NaO₄Os in I4₁/a; DFT-r2SCAN; quadrupole coupling size (Os) 201 MHz; highest NQR line (Os) 101 MHz
Cs₄O₄Os in I4/m; DFT-r2SCAN; quadrupole coupling size (Os) 607 MHz; highest NQR line (Os) 304 MHz; field gradient Vzz (O) -1.95 ×10²¹ V/m²
Au₂SnSr in P6₃/mmc; DFT-r2SCAN; quadrupole coupling size (Au) 180 MHz; highest NQR line (Au) 89.8 MHz
Al₂Ca₅Ga in I4/mcm; DFT-r2SCAN; quadrupole coupling size (Al) 9.22 MHz; highest NQR line (Al) 2.76 MHz
AuHfSi in C2/m; DFT-r2SCAN; quadrupole coupling size (Au) 120 MHz; highest NQR line (Au) 63.0 MHz
Mn2AuBr8 in C2/m; r2SCAN+U+rVV10; quadrupole coupling size (Au) 53.3 MHz; highest NQR line (Au) 26.7 MHz
AuGa₂Ti₂ in P4/mbm; DFT-r2SCAN; quadrupole coupling size (Au) 22.1 MHz; highest NQR line (Au) 11.0 MHz
AuBa₄Ni in C2/c; DFT-r2SCAN; quadrupole coupling size (Au) 92.9 MHz; highest NQR line (Au) 47.9 MHz